Simulation summary

* Cu3BS4 in I-42m, neutral Cu vacancy defect (VCu): r2SCAN change of the net moment by a vacancy 0.00 μB
* Cu3SbTe4 in I-42m, neutral Te vacancy defect (VTe): r2SCAN+rVV10 change of the net moment by a vacancy 0.00 μB
* Na2Pt3Sb in R-3m, neutral Pt vacancy defect (VPt): r2SCAN change of the net moment by a vacancy 0.00 μB
* K4Sn3Se8 in Ccce, neutral Se vacancy: r2SCAN change of the net moment by a vacancy 0.00 μB
* K2Pb2Ge2O7 in P-3, neutral O vacancy defect (VO): r2SCAN change of the net moment by a vacancy 0.00 μB
* indium monosulfide in Pnnm, neutral In vacancy defect (VIn): r2SCAN change of the net moment by a vacancy 1 μB
* alpha-zinc diphosphide, neutral Zn vacancy defect (VZn): r2SCAN change of the net moment by a vacancy 2 μB
* La6Ge2SbTe3 in C2/m, neutral Te vacancy defect (VTe): r2SCAN+rVV10 change of the net moment by a vacancy 0.00 μB
* MgTi4N5 in R-3m, neutral N vacancy defect (VN): r2SCAN change of the net moment by a vacancy 0.00 μB
* TlYTe2 in R-3m, neutral Te vacancy: r2SCAN+rVV10 change of the net moment by a vacancy 0.00 μB
* Sm2TlTe in Cmcm, neutral Tl vacancy: r2SCAN+rVV10 (remark: 4f moments left out) change of the net moment by a vacancy 0.00 μB
* SrLa3Ru in Pm-3m, neutral La vacancy defect (VLa): r2SCAN change of the net moment by a vacancy 0.00 μB
* Hf3Al3C5 in P6_3/mmc, neutral C vacancy defect (VC): PBEsol change of the net moment by a vacancy 0.00 μB
* Fe3GaGe2 in P6/mmm, neutral Fe vacancy defect (VFe): r2SCAN change of the net moment by a vacancy 2.17 μB
* Zr3TlS in Cmcm, neutral S vacancy defect (VS): r2SCAN change of the net moment by a vacancy 0.00 μB
* BaPdO2 in Cmcm, neutral O vacancy defect (VO): r2SCAN change of the net moment by a vacancy 0.00 μB